First-principles data

harmonic transition-state theory on r2SCAN+rVV10//rev-vdW-DF2 gives Mo(C6H6)(CO)* → Mo(CO)* + C6H6* on Mo(110) (remark: the same calculation in rev-vdW-DF2 missed its lab check on barriers; an adsorbate's ring lies on the surface, and has nearly left its metal; close to its periodic image, so may depend on the cell's size) a log₁₀ of the forward rate constant kf (s⁻¹) at 200 °C of 4.0, a log₁₀ of the forward rate constant kf (s⁻¹) at 300 °C of 5.6 and a log₁₀ of the forward rate constant kf (s⁻¹) at 400 °C of 6.8. harmonic transition-state theory on optB88-vdW//rev-vdW-DF2 predicts that the reaction Ru(dmbd)(CO)3* → Ru(CH3C(CH2)C(CH2)CH2)(CO)3* + H* on Al-terminated RuAl(100) precovered with 4.3 C2H5 per nm² (1.61 nm² cell, dmbd: 2,3-dimethylbutadiene) (remark: the same calculation in rev-vdW-DF2 missed its lab check on clean surfaces' barriers; may be too fast, as any rise to the separated fragments isn't counted) has a log₁₀ of the forward rate constant kf (s⁻¹) at 200 °C of -5.4, a log₁₀ of the forward rate constant kf (s⁻¹) at 300 °C of -2.6, a log₁₀ of the forward rate constant kf (s⁻¹) at 400 °C of -0.7 and a base-10 logarithm of the reaction probability per incident gas molecule at 300 °C, if not blocked by the layer of -14.0.